Simulation summary

crystal, symmetry, case, theory, remark, result
Zr2Ag, I4/mmm, +1% uniaxial strain along [100], LDA (VWN), -, "near-Fermi-level density of states (DOS, window half-width ≈ 0.2 eV) 0.616 states/eV per atom; average Fermi velocity 4.074 10⁵ m/s"
Au2S, Pn-3m, -, rSCAN, -, calculated smallest direct gap 2.312 eV
NbMoS3Se, P3m1, -, GFN1-xTB (tight binding), doubtful: it relaxed to a cell whose proportions differ from the given one's by over 8%, mean atomic volume 17.4 Å^3/atom
NiCuAl, P3m1, -, PET-OMat-S (machine-learned potential), -, formation enthalpy -0.15 eV atom⁻¹